First-principles data

compound & symmetry & system & method & remark & result \\
\hline
KH₂PO₄ & Fdd2 & evaluated at temperature T = 300 K & r2SCAN & - & lattice thermal conductivity within one 100 nm grain (b) 2.2 W/(m K) \\
α-Ti₃AlC₂ & - & valence-band holes & HSE06 with spin–orbit coupling & - & Seebeck coefficient at 300 K (doping 1e+20 per cm³) 9 μV/K \\
BiSnBS₄ & P2₁ & - & r²SCAN+rVV10 and r²SCAN & - & hole polaron mass 3.1 m_e \\
Y5Ag4Au & P4/mmm & 197Au Mössbauer spectrum & r2SCAN & - & quadrupole splitting (Au) -0.44 mm/s; field gradient Vzz (Au) -4.17 ×10²¹ V/m²; field gradient's asymmetry (Au) 0.00 \\
potassium mercury aluminum fluoride KHgAlF₆ & P3̄1c & - & r2SCAN & - & field gradient Vzz (Hg) 17.6 ×10²¹ V/m²; field gradient's asymmetry (Hg) 0.00 \\
CdSiSb2 & I-42d & interstitial H & HSE06 & - & transition level above valence band (+1/-1) 0.40 eV; transition level below conduction band (+1/-1) 0.54 eV \\
L10 NbIr(110) grown on cubic GaSb(100) & - & - & r²SCAN+rVV10 & - & interface dipole 0.17 eV \\
praseodymium uranium sulfide Pr₂US₅ & Pnma & - & r2SCAN & 4f levels left out & formation energy with spin-orbit coupling -2.215 eV/atom \\
CdGa₄As₄Se & R3m & valence-band holes & HSE06 with spin–orbit coupling & - & highest power factor over relaxation time (300 K) 5.0 ×10¹⁰ W/(m K² s); highest power factor over relaxation time (600 K) 18 ×10¹⁰ W/(m K² s); highest power factor over relaxation time (900 K) 35 ×10¹⁰ W/(m K² s) \\
BaTiGe₂O₇ & C2 & - & r2SCAN & - & rms displacement along one axis at 298 K (Ba) 0.084 Å; rms displacement along one axis at 298 K (Ti) 0.070 Å; rms displacement along one axis at 298 K (Ge) 0.066 Å; rms displacement along one axis at 298 K (O) 0.094 Å \\
barite (BaSO₄) & - & Y at the Ba position, growth conditions giving the lowest defect formation energy & r²SCAN with HSE06 band edges & - & formation energy with Fermi level at valence band top (charge +1) -2.55 eV; formation energy with Fermi level at valence band top (charge -1) 7.28 eV; formation energy with Fermi level at valence band top (charge -3) 18.94 eV \\
Y₃Pt intermetallic & Cmcm & - & r2SCAN & - & field gradient Vzz (Pt) 35.4 ×10²¹ V/m²; field gradient's asymmetry (Pt) 0.13 \\
zinc manganese sulfide ZnMn₂S₄ & Fd3̄m & neutral vacancy on the Mn sublattice, at the Mn-rich extreme & r2SCAN & ends as Zn on Mn's site beside a vacancy of Zn & change of net moment -7 μB \\
V₂Pd₉Au intermetallic & P4/mmm & 197Au Mössbauer spectrum & r2SCAN & - & quadrupole splitting (Au) 0.50 mm/s; field gradient Vzz (Au) 4.74 ×10²¹ V/m²; field gradient's asymmetry (Au) 0.00 \\
yttrium selenide Y₂Se₃ & Fddd & Gd at the Y position, at (0.12, 0.12, 0.38), Wyckoff 16g, synthesis conditions most conducive to this defect & r²SCAN+rVV10 with HSE06 band edges & - & formation energy with Fermi level in mid gap 0.08 eV \\
CrFe intermetallic & Cmme & - & r²SCAN with spin–orbit coupling & - & magnetic anisotropy constant 0.23 MJ/m³; magnetic anisotropy energy 0.033 meV per magnetic atom \\